DFT results

formula; space group; theory; result
monoclinic LiAg2PuO4; P2/m, monoclinic; r2SCAN+U; net magnetization 0.00 μB/atom
monoclinic PuBrCl2; Cc, monoclinic; r2SCAN+rVV10; "electron effective mass along a direction 9° from [001] 5.2 m0; electron mass parallel to the b-axis 14 m0; effective electron mass at 9° to the a* axis 27 m0"
Ni2ZnIn2; P-3m1; DFT-r2SCAN; "Ni–Zn nearest-neighbor distance 2.52 Å; Ni–In nearest-neighbor distance 2.56 Å"
C12H13NO3S; P21; r2SCAN+rVV10; "mean Bader charge on carbon atoms 0.30 e; mean Bader charge on hydrogen atoms 0.09 e; mean Bader charge on oxygen atoms -1.19 e; mean Bader charge on nitrogen atoms -1.28 e; mean Bader charge on sulfur atoms 0.10 e"
TmMg2; P63/mmc; DFT-r2SCAN; "real part of the relative permittivity at 633 nm -4.1; ε_2 at 633 nm 8.5"
monoclinic CsTi2Cl7; P21/m, monoclinic; r2SCAN+U+rVV10; C46 1.3 GPa
triclinic SrIn2UBr8; P-1, triclinic; r2SCAN+U; "mean Bader charge on strontium atoms 1.61 e; mean Bader charge on indium atoms 0.76 e; mean Bader charge on uranium atoms 2.24 e; mean Bader charge on bromine atoms -0.67 e"
cubic YRh4In; F-43m, cubic; DFT-r2SCAN; computed VBM–CBM gap 0.00 eV
tetragonal BaSr15; P4/mmm, tetragonal; DFT-r2SCAN; "volume scaling exponent of the magnetic moment -0.11; inverse volume compressibility 11.9 GPa"
tetragonal HfAgGe; I4/mmm, tetragonal; DFT-r2SCAN; "imaginary dielectric function ε_2 (interband only) at 3 eV 13; imaginary dielectric function ε_2 (interband only) at 5 eV 10"
trigonal Li2ThP2; P-3m1, trigonal; DFT-r2SCAN; "effective mass of conduction electrons within the a–b plane 0.67 m0; electron mass parallel to the c-axis 1.1 m0"
CuCl5; P2/m; r2SCAN+rVV10; "saturation magnetization 0.073 T; DOS spin polarization at E_F -9 %"
Cs4Bi2S5; Cm; r2SCAN+rVV10; "formation energy relative to the convex hull 58 meV atom⁻¹; cohesive energy 3.17 eV atom⁻¹; ρ_calc 4.34 g/cm³; spin-orbit-corrected formation energy per atom -0.983 eV atom⁻¹"
MgCoSb; R-3m; DFT-r2SCAN; "Co 3d orbital occupancy per atom 8.1; centroid of the occupied Co 3d PDOS (E_F = 0) -1.88 eV; Sb 5s orbital occupancy per atom 1.7; centroid of the occupied Sb 5s PDOS (E_F = 0) -10.30 eV; Sb 5p orbital occupancy per atom 4.3; centroid of the occupied Sb 5p PDOS (E_F = 0) -3.72 eV"
Ho2CuB8O16; Pbam; r2SCAN+U; Cu site magnetic moment without 4f moments 0.74 μB
monoclinic C7H4CoO2S; C2/c, monoclinic; r2SCAN+rVV10; "Co 3d orbital occupancy per atom 7.3; mean energy of the filled cobalt 3d states measured from the valence band edge -2.20 eV; H 1s orbital occupancy per atom 0.7; mean energy of the filled hydrogen 1s states measured from the valence band edge -6.55 eV; C 2p orbital occupancy per atom 2.6; mean energy of the filled carbon 2p states measured from the valence band edge -5.61 eV"
Sr2Pd6SnAs; R-3m; DFT-r2SCAN; "As 4s orbital occupancy per atom 1.5; centroid of the occupied As 4s PDOS (E_F = 0) -12.39 eV; As 4p orbital occupancy per atom 3.8; centroid of the occupied As 4p PDOS (E_F = 0) -4.23 eV"
triclinic C9H8MnO8; P-1, triclinic; r2SCAN+rVV10; "shear modulus G 16.3 GPa; Young's modulus E 42.6 GPa; Poisson's ratio 0.30; ρ_calc 2.11 g/cm³; inverse volume compressibility 32.5 GPa; Ranganathan–Ostoja-Starzewski anisotropy index 2.4"
rhombohedral Ca2PdZn16; R3m, rhombohedral; DFT-r2SCAN; atomic volume 15.8 Å³/atom
triclinic C13H11N3O2S; P-1, triclinic; r2SCAN+rVV10; m_e* 6.80 m0
monoclinic La2NiGeO6; C2/m, monoclinic; DFT-HSE06; computed minimum direct energy gap 4.83 eV
monoclinic Ca6ZnGa3; P21/m, monoclinic; DFT-r2SCAN; "Zn 3d orbital occupancy per atom 10; centroid of the occupied Zn 3d PDOS (E_F = 0) -7.23 eV; Ga 4s orbital occupancy per atom 1.6; centroid of the occupied Ga 4s PDOS (E_F = 0) -5.81 eV; Ga 4p orbital occupancy per atom 3.1; centroid of the occupied Ga 4p PDOS (E_F = 0) -1.41 eV"
tetragonal Ba8Y4CuW3O24; I4/mmm, tetragonal; DFT-r2SCAN; "formation energy relative to the convex hull 23 meV atom⁻¹; cohesive energy 6.28 eV atom⁻¹; ρ_calc 6.80 g/cm³; spin-orbit-corrected formation energy per atom -3.060 eV atom⁻¹"
tetragonal Ba2PdZn3Sn4; P-4m2, tetragonal; DFT-r2SCAN; DOS(E_F) 0.41 per eV per atom